Simulation summary

We ran CCSD(T)//ωB97X-D3(BJ) on the dissociative attachment process e + SiH$_{2}$(SH) → H + SiH(SH)⁻ in the gas phase (remark: not checked against measurements) and found that its thermochemical threshold E$_{th}$(0 K) is 1.46 eV.

We ran HSE06 on aluminum on the gallium site near the interface of a-HfO$_{2}$ on a-InGa$_{3}$Zn$_{2}$O$_{8}$ (1.1 Å into the amorphous InGa3Zn2O8 from interface 1) (remark: one site in one model; shallow levels aren't counted) and found that its thermodynamically stable charge state for all Fermi levels in the gap of amorphous InGa$_{3}$Zn$_{2}$O$_{8}$ is 0.00 e.

When a C atom (bonded to 2 O and C) of intact adsorbed EtCOOH on bare Ir(111) slab (coverage 0.98 per nm²) is calculated with r²SCAN+rVV10, the smallest bond length d(C–O) is 1.24 Å, the C-O bond length (max) is 1.30 Å, the carbon–carbon bond length is 1.50 Å and the perpendicular height above the outermost heavy atom of the adsorbate-free substrate is 3.1 Å.

We ran LAK on r²SCAN geometries on a Zn atom (bonded to 5 O at 1.90 to 2.35 Å) in non-crystalline In–Ga–Zn oxide with [In]:[Ga]:[Zn] = 3:1:2 (defect-free, quenched sample 3) (remark: such values missed their lab check; a learned potential made the glass) and found that its ⁶⁷Zn quadrupole coupling C_Q (eQV_zz/h) is -28.2 MHz.